- Sc6ThHf7N14 (R-3): r²SCAN modulus of elasticity in shear 165 GPa, elastic modulus 402 GPa